Relaxed structures from a DFT study of these cases:
- I in place of one Si atom in the top plane of the Si-terminated hexagonal MoSi2(10-11) surface
- I in place of one Si atom 0.6 Å below the Si-terminated hexagonal MoSi2(10-11) surface
- I in place of one Si atom 2.7 Å below the Si-terminated hexagonal MoSi2(10-11) surface
- I in place of one Si atom 4.5 Å below the Si-terminated hexagonal MoSi2(10-11) surface

They can include metastable forms, forms that only their symmetry keeps from distorting, and reference structures, such as a clean host or a free molecule. Many lattices were held, and may come from another functional. Learned potentials proposed many of the starting structures, and made any amorphous part.

A slab (1 I, 18 Mo and 39 Si atoms), relaxed in rev-vdW-DF2 with the first 18 atoms held:
58
Lattice="8.0505 0 0 -2.6412 8.8361 0 0 0 23.8" pbc="T T F"
Si 4.406 2.539 5.5
Si 6.859 3.272 5.518
Si 3.085 6.957 5.5
Si 5.538 7.69 5.518
Si 1.932 0.578 6.096
Si 0.611 4.996 6.096
Mo 4.406 0.114 6.648
Si 6.879 0.835 6.639
Mo 3.085 4.532 6.648
Si 5.559 5.253 6.639
Mo 0.622 2.592 7.217
Mo -0.699 7.01 7.217
Si 3.085 2.107 7.795
Mo 5.548 2.862 7.786
Si 1.764 6.525 7.795
Mo 4.228 7.28 7.786
Si 0.632 0.189 8.338
Si -0.689 4.607 8.338
Si 5.502 0.48 8.891
Si 1.744 4.175 8.876
Si 4.174 4.891 8.901
Si 0.429 8.593 8.867
Si 7.312 2.189 9.51
Si 5.984 6.599 9.5
Si 4.205 2.436 10.047
Si 2.879 6.865 10.046
Mo 1.731 1.721 10.071
Mo 0.404 6.136 10.066
Mo 5.983 4.201 10.619
Mo 4.66 8.63 10.615
Mo 4.189 0.034 11.171
Mo 2.848 4.464 11.193
Si -0.915 8.13 11.197
Si 0.399 3.703 11.259
Si 4.631 6.191 11.746
Si 5.963 1.781 11.759
Si 0.332 1.339 12.346
Si -0.973 5.781 12.303
Si 2.777 2.113 12.381
Si 1.509 6.491 12.379
Si 4.622 3.812 12.965
Si 3.289 8.252 13.033
Mo 7.05 3.319 13.422
Mo -2.306 7.734 13.352
Si 0.148 8.46 13.509
Si 1.451 4.02 13.657
Mo 4.572 1.352 13.996
Mo 3.335 5.792 14.074
Mo 1.461 1.575 14.54
Mo 0.114 6.102 14.496
Si 5.804 5.28 14.713
Si 7.044 1.03 14.901
Si 3.374 3.33 15.157
Si 1.907 7.802 15.151
Si 4.526 7.513 15.687
Si -1.178 7.993 15.712
Si 5.805 2.904 15.845
I 1.612 2.907 17.09

A slab (1 I, 18 Mo and 39 Si atoms), relaxed in rev-vdW-DF2 with the first 18 atoms held:
58
Lattice="8.0505 0 0 -2.6412 8.8361 0 0 0 23.8" pbc="T T F"
Si 4.406 2.539 5.5
Si 6.859 3.272 5.518
Si 3.085 6.957 5.5
Si 5.538 7.69 5.518
Si 1.932 0.578 6.096
Si 0.611 4.996 6.096
Mo 4.406 0.114 6.648
Si 6.879 0.835 6.639
Mo 3.085 4.532 6.648
Si 5.559 5.253 6.639
Mo 0.622 2.592 7.217
Mo -0.699 7.01 7.217
Si 3.085 2.107 7.795
Mo 5.548 2.862 7.786
Si 1.764 6.525 7.795
Mo 4.228 7.28 7.786
Si 0.632 0.189 8.338
Si -0.689 4.607 8.338
Si 5.497 0.475 8.894
Si 1.746 4.176 8.873
Si 4.177 4.897 8.895
Si 0.426 8.591 8.869
Si 7.311 2.18 9.5
Si 5.989 6.602 9.501
Si 4.204 2.438 10.043
Si 2.88 6.863 10.048
Mo 1.732 1.717 10.077
Mo 0.404 6.136 10.076
Mo 5.981 4.208 10.604
Mo 4.66 8.627 10.615
Mo 4.177 0.034 11.172
Si 0.394 3.701 11.22
Mo 2.852 4.462 11.186
Si -0.918 8.128 11.223
Si 5.963 1.774 11.733
Si 4.646 6.198 11.742
Si -0.963 5.768 12.337
Si 0.341 1.342 12.357
Si 2.782 2.099 12.382
Si 1.498 6.507 12.395
Si 4.615 3.814 12.967
Si 3.287 8.245 13.011
Mo 7.029 3.31 13.363
Mo -2.3 7.747 13.383
Si 1.455 4.046 13.543
Si 0.141 8.466 13.576
Mo 4.575 1.35 13.996
Mo 3.352 5.783 14.04
Mo 1.415 1.67 14.582
Mo 0.147 6.073 14.583
Si 5.811 5.297 14.725
Si 7.041 0.985 14.844
Si 3.336 3.328 15.099
Si 1.971 7.788 15.173
Si 5.789 2.944 15.722
Si 4.504 7.481 15.718
Si -1.207 8.027 15.786
I 0.746 3.991 16.691

A slab (1 I, 18 Mo and 39 Si atoms), relaxed in rev-vdW-DF2 with the first 18 atoms held:
58
Lattice="8.0505 0 0 -2.6412 8.8361 0 0 0 23.8" pbc="T T F"
Si 4.406 2.539 5.5
Si 6.859 3.272 5.518
Si 3.085 6.957 5.5
Si 5.538 7.69 5.518
Si 1.932 0.578 6.096
Si 0.611 4.996 6.096
Mo 4.406 0.114 6.648
Si 6.879 0.835 6.639
Mo 3.085 4.532 6.648
Si 5.559 5.253 6.639
Mo 0.622 2.592 7.217
Mo -0.699 7.01 7.217
Si 3.085 2.107 7.795
Mo 5.548 2.862 7.786
Si 1.764 6.525 7.795
Mo 4.228 7.28 7.786
Si 0.632 0.189 8.338
Si -0.689 4.607 8.338
Si 5.5 0.483 8.893
Si 1.745 4.174 8.876
Si 4.175 4.892 8.899
Si 0.429 8.594 8.868
Si 7.312 2.189 9.509
Si 5.986 6.599 9.498
Si 2.88 6.864 10.043
Mo 1.731 1.721 10.071
Si 4.207 2.44 10.05
Mo 0.405 6.138 10.069
Mo 5.986 4.202 10.618
Mo 4.656 8.63 10.61
Mo 4.184 0.037 11.178
Mo 2.854 4.468 11.191
Si -0.918 8.125 11.2
Si 0.409 3.708 11.255
Si 4.641 6.188 11.731
Si 5.962 1.792 11.759
Si 0.341 1.343 12.331
Si -0.97 5.767 12.312
Si 2.789 2.116 12.383
Si 1.502 6.495 12.379
Si 4.581 3.809 13.019
Si 3.283 8.233 13.006
Mo 7.057 3.321 13.435
Mo 5.732 7.724 13.358
Si 0.143 8.479 13.505
Si 1.453 4.034 13.655
Mo 4.589 1.356 14.021
Mo 3.307 5.79 14.083
Mo 1.46 1.593 14.512
Mo 0.117 6.132 14.512
Si 7.094 0.911 14.748
Si 5.787 5.369 14.697
Si 1.935 7.802 15.144
Si 3.229 3.291 15.221
Si 5.724 3.019 15.632
Si 4.52 7.5 15.736
Si -1.184 8.04 15.734
I 6.432 2.772 18.001

A slab (1 I, 18 Mo and 39 Si atoms), relaxed in rev-vdW-DF2 with the first 18 atoms held:
58
Lattice="8.0505 0 0 -2.6412 8.8361 0 0 0 23.8" pbc="T T F"
Si 4.406 2.539 5.5
Si 6.859 3.272 5.518
Si 3.085 6.957 5.5
Si 5.538 7.69 5.518
Si 1.932 0.578 6.096
Si 0.611 4.996 6.096
Mo 4.406 0.114 6.648
Si 6.879 0.835 6.639
Mo 3.085 4.532 6.648
Si 5.559 5.253 6.639
Mo 0.622 2.592 7.217
Mo -0.699 7.01 7.217
Si 3.085 2.107 7.795
Mo 5.548 2.862 7.786
Si 1.764 6.525 7.795
Mo 4.228 7.28 7.786
Si 0.632 0.189 8.338
Si -0.689 4.607 8.338
Si 5.496 0.483 8.893
Si 1.744 4.17 8.879
Si 4.178 4.887 8.894
Si 0.426 8.598 8.862
Si 7.306 2.19 9.519
Si 5.981 6.596 9.499
Si 2.88 6.861 10.036
Mo 1.725 1.722 10.084
Si 4.205 2.436 10.055
Mo 0.396 6.126 10.067
Mo 5.972 4.2 10.64
Mo 4.656 8.628 10.611
Mo 4.173 0.034 11.157
Mo 2.863 4.454 11.182
Si -0.925 8.125 11.193
Si 0.397 3.71 11.271
Si 4.635 6.195 11.725
Si 5.951 1.789 11.775
Si 0.339 1.353 12.334
Si -0.969 5.763 12.325
Si 1.478 6.506 12.343
Si 2.807 2.096 12.419
Si 3.287 8.244 12.974
Si 4.561 3.796 13.111
Mo -2.31 7.748 13.364
Mo -0.975 3.321 13.463
Si 0.148 8.441 13.486
Si 1.628 4.024 13.574
Mo 4.599 1.279 14.009
Mo 3.272 5.898 13.991
Mo 0.136 6.056 14.539
Mo 1.432 1.623 14.588
Si 5.675 5.455 14.626
Si 7.078 0.99 14.769
Si 1.907 7.751 15.094
Si 0.529 3.692 15.685
Si 4.481 7.575 15.718
Si -1.179 8.016 15.712
Si 6.357 3.892 16.154
I 3.532 2.224 16.395

A slab (1 I, 18 Mo and 39 Si atoms), relaxed in rev-vdW-DF2 with the first 18 atoms held:
58
Lattice="8.0505 0 0 -2.6412 8.8361 0 0 0 23.8" pbc="T T F"
Si 4.406 2.539 5.5
Si 6.859 3.272 5.518
Si 3.085 6.957 5.5
Si 5.538 7.69 5.518
Si 1.932 0.578 6.096
Si 0.611 4.996 6.096
Mo 4.406 0.114 6.648
Si 6.879 0.835 6.639
Mo 3.085 4.532 6.648
Si 5.559 5.253 6.639
Mo 0.622 2.592 7.217
Mo -0.699 7.01 7.217
Si 3.085 2.107 7.795
Mo 5.548 2.862 7.786
Si 1.764 6.525 7.795
Mo 4.228 7.28 7.786
Si 0.632 0.189 8.338
Si -0.689 4.607 8.338
Si 5.498 0.482 8.895
Si 1.746 4.17 8.875
Si 4.176 4.887 8.891
Si 0.426 8.597 8.867
Si 7.311 2.189 9.508
Si 5.987 6.594 9.494
Si 2.88 6.856 10.039
Mo 1.728 1.721 10.084
Si 4.202 2.437 10.056
Mo 0.405 6.132 10.07
Mo 5.972 4.202 10.62
Mo 4.654 8.625 10.614
Mo 4.171 0.051 11.177
Mo 2.868 4.443 11.179
Si -0.923 8.124 11.2
Si 0.408 3.716 11.252
Si 4.646 6.184 11.723
Si 5.965 1.791 11.756
Si 0.342 1.364 12.315
Si -0.969 5.743 12.322
Si 2.813 2.09 12.435
Si 1.457 6.497 12.36
Si 3.256 8.199 12.928
Si 4.565 3.788 13.104
Mo -0.972 3.325 13.403
Mo -2.302 7.737 13.366
Si 0.155 8.468 13.508
Si 1.619 4.023 13.6
Mo 3.308 5.864 13.945
Mo 4.644 1.311 14.086
Mo 0.11 6.102 14.545
Mo 1.343 1.635 14.606
Si 7.099 0.655 14.696
Si 5.751 5.38 14.673
Si 1.98 7.737 15.13
Si 0.387 3.832 15.703
Si -1.211 8.008 15.731
Si 4.513 7.271 15.797
Si 6.448 2.571 15.863
I 3.386 2.241 16.427

A slab (1 I, 18 Mo and 39 Si atoms), relaxed in rev-vdW-DF2 with the first 18 atoms held:
58
Lattice="8.0505 0 0 -2.6412 8.8361 0 0 0 23.8" pbc="T T F"
Si 4.406 2.539 5.5
Si 6.859 3.272 5.518
Si 3.085 6.957 5.5
Si 5.538 7.69 5.518
Si 1.932 0.578 6.096
Si 0.611 4.996 6.096
Mo 4.406 0.114 6.648
Si 6.879 0.835 6.639
Mo 3.085 4.532 6.648
Si 5.559 5.253 6.639
Mo 0.622 2.592 7.217
Mo -0.699 7.01 7.217
Si 3.085 2.107 7.795
Mo 5.548 2.862 7.786
Si 1.764 6.525 7.795
Mo 4.228 7.28 7.786
Si 0.632 0.189 8.338
Si -0.689 4.607 8.338
Si 5.512 0.482 8.891
Si 1.751 4.175 8.878
Si 4.182 4.903 8.891
Si 0.438 8.59 8.879
Si 7.333 2.185 9.477
Si 6.006 6.61 9.486
Si 4.199 2.453 10.036
Si 2.893 6.873 10.046
Mo 1.75 1.725 10.091
Mo 0.413 6.133 10.066
Mo 5.99 4.213 10.604
Mo 4.705 8.638 10.586
Mo 4.21 0.063 11.215
Si 0.402 3.697 11.225
Mo 2.864 4.484 11.218
Si -0.891 8.129 11.202
Si 5.99 1.876 11.679
Si 4.699 6.165 11.704
Si 0.382 1.353 12.368
Si 2.828 2.128 12.401
Si -0.992 5.725 12.356
Si 1.409 6.386 12.37
Si 4.593 3.856 13.089
I 3.3 8.301 13.234
Mo 7.052 3.304 13.426
Mo -2.232 7.712 13.377
Si 0.177 8.493 13.543
Si 1.505 4.063 13.555
Mo 4.553 1.465 14.128
Mo 3.338 5.784 14.154
Mo 1.469 1.677 14.584
Mo 0.137 6.082 14.559
Si 5.815 5.31 14.847
Si 3.217 3.424 15.264
Si 7.165 1.253 15.37
Si 1.617 7.894 15.545
Si -1.171 8.091 15.728
Si 0.197 3.652 15.755
Si 4.566 7.557 15.843
Si 5.762 3.122 15.874

A slab (1 I, 18 Mo and 39 Si atoms), relaxed in rev-vdW-DF2 with the first 18 atoms held:
58
Lattice="8.0505 0 0 -2.6412 8.8361 0 0 0 23.8" pbc="T T F"
Si 4.406 2.539 5.5
Si 6.859 3.272 5.518
Si 3.085 6.957 5.5
Si 5.538 7.69 5.518
Si 1.932 0.578 6.096
Si 0.611 4.996 6.096
Mo 4.406 0.114 6.648
Si 6.879 0.835 6.639
Mo 3.085 4.532 6.648
Si 5.559 5.253 6.639
Mo 0.622 2.592 7.217
Mo -0.699 7.01 7.217
Si 3.085 2.107 7.795
Mo 5.548 2.862 7.786
Si 1.764 6.525 7.795
Mo 4.228 7.28 7.786
Si 0.632 0.189 8.338
Si -0.689 4.607 8.338
Si 5.498 0.476 8.894
Si 1.745 4.18 8.859
Si 4.175 4.895 8.901
Si 0.421 8.593 8.862
Si 7.282 2.176 9.533
Si 5.97 6.584 9.52
Mo 1.721 1.726 10.051
Si 4.234 2.426 10.05
Mo 0.4 6.134 10.067
Si 2.881 6.883 10.069
Mo 5.978 4.206 10.643
Mo 4.682 8.632 10.596
Mo 4.116 0.038 11.141
Mo 2.864 4.458 11.142
Si 0.385 3.678 11.184
Si -0.971 8.112 11.205
Si 4.598 6.31 11.824
Si 5.96 1.621 11.876
Si 2.765 2.092 12.312
Si -0.941 5.776 12.314
Si 1.627 6.594 12.384
Si 0.279 1.275 12.451
Si 4.611 3.77 12.891
Si 0.24 8.388 13.348
Mo -0.974 3.381 13.42
Si 1.516 4.078 13.37
Mo -2.184 7.698 13.556
Mo 4.438 1.428 14.047
Mo 3.341 5.7 13.975
Mo 1.533 1.743 14.539
Mo 0.156 6.04 14.516
Si 5.747 5.179 14.737
I 3.463 8.223 14.925
Si 3.329 3.473 15.119
Si 5.911 2.707 15.582
Si 0.752 3.858 15.718
Si 0.431 8.662 15.691
Si 0.591 0.078 16.03
Si -1.355 6.726 16.377
Si -0.265 2.112 16.985

A slab (1 I, 18 Mo and 39 Si atoms), relaxed in rev-vdW-DF2 with the first 18 atoms held:
58
Lattice="8.0505 0 0 -2.6412 8.8361 0 0 0 23.8" pbc="T T F"
Si 4.406 2.539 5.5
Si 6.859 3.272 5.518
Si 3.085 6.957 5.5
Si 5.538 7.69 5.518
Si 1.932 0.578 6.096
Si 0.611 4.996 6.096
Mo 4.406 0.114 6.648
Si 6.879 0.835 6.639
Mo 3.085 4.532 6.648
Si 5.559 5.253 6.639
Mo 0.622 2.592 7.217
Mo -0.699 7.01 7.217
Si 3.085 2.107 7.795
Mo 5.548 2.862 7.786
Si 1.764 6.525 7.795
Mo 4.228 7.28 7.786
Si 0.632 0.189 8.338
Si -0.689 4.607 8.338
Si 1.815 4.202 8.798
Si 5.475 0.437 8.895
Si 4.217 4.903 8.893
Si 0.424 8.594 8.88
Si 7.262 2.073 9.393
Si 6.002 6.618 9.515
Mo 1.768 1.7 10.09
Si 4.237 2.441 10.059
Mo 0.429 6.156 10.096
Si 2.907 6.872 10.06
Mo 5.975 4.225 10.641
Mo 4.685 8.647 10.622
Mo 4.206 0.045 11.219
Mo 2.962 4.483 11.182
Si -0.896 8.14 11.247
I 0.461 3.724 11.3
Si 5.958 1.782 11.795
Si 4.65 6.231 11.769
Si 2.869 2.088 12.444
Si -1.027 5.838 12.437
Si 0.339 1.211 12.47
Si 1.527 6.55 12.451
Si 4.605 3.845 13.095
Si 3.304 8.253 13.086
Mo -2.302 7.745 13.438
Mo -0.991 3.33 13.472
Si 0.191 8.486 13.598
Si 1.529 4.088 13.999
Mo 4.659 1.375 14.104
Mo 3.328 5.816 14.127
Mo 1.462 1.663 14.619
Mo 0.141 6.09 14.62
Si 7.107 0.916 14.908
Si 5.79 5.351 14.883
Si 1.959 7.792 15.24
Si 3.381 3.289 15.325
Si 5.808 3.045 15.821
Si 4.52 7.485 15.828
Si -1.175 8.04 15.812
Si 0.075 3.565 15.934
